Formula  Space group  System  Theory  Remark  Surface energy [J/m²]  experiment
RhRu2(001) surface  C2/m, No. 12  6.1 Å thick film  DFT (PBEsol)  -  2.8  -
CdAs2O6(11-20) surface  P-31m, No. 162  7.3 Å thick film  MACE-MPA-0 (machine-learned potential)  -  0.9  -
SnSi2CGe2(100) surface  Imm2, No. 44  5.8 Å thick film  WC  doubtful: it includes the strain energy of another functional's geometry  1.2  -
WHfO4(010) surface  Pmmm, No. 47  17.1 Å thick film  DFT (PBE)  doubtful: it includes the strain energy of another functional's geometry  1.1  -
GaScY2N4(11-20) surface  R3m, No. 160  8.2 Å thick film  r2SCAN+rVV10  -  2.3  -
GeSi2N4(010) surface  P21/m, No. 11  5.9 Å thick film  DFT-LDA  -  2.7  -
In4GaAs2Bi3(100) surface  I-4m2, No. 119  9.2 Å thick film  r2SCAN meta-GGA  -  0.3  -
TiZrN2(11-20) surface  P-6m2, No. 187  9.1 Å thick film  SevenNet-0 (machine-learned potential)  -  2.0  -
Zn2MgO3(010) surface  Imm2, No. 44  9.8 Å thick film  SevenNet-l3i5 (machine-learned potential)  -  0.9  -
2H-InAs(10-10) surface  -  3.7 Å thick film  DFT-LDA  doubtful: it includes the strain energy of another functional's geometry  0.5  InAs (F-43m): surface energy 0.43 J/m² (single crystal, (110) face, indentation)
Al4P3Sb(11-20) surface  R3m, No. 160  6.0 Å thick film  DFT (PBEsol)  -  0.8  -
B2NP  R3m  (11-20) surface, 8.7 Å film  vdW-DF-cx  doubtful: it includes the strain energy of another functional's geometry  0.8  -